compound	system	functional	remark	average adatom–adatom binding energy per atom of the cluster, isolated-adatom reference (positive = attractive) [eV]	E_detach (one atom to an isolated adatom) [eV]	energy per atom relative to the bulk metal [eV]	energy released per atom on forming the adsorbed cluster from free gas-phase atoms (positive if exothermic) [eV]	ΔE of fission into supported clusters of size 4 and 2 [eV]	ΔE of fission into supported clusters of size 3 and 3 [eV]
a 6-atom Au cluster on bare RuO2(110)	lowest form found, unreacted with the surface	r²SCAN+rVV10	this method missed its lab check; the slab's magnetism may be an artefact	1.12	1.13	0.82	3.00	0.95	1.33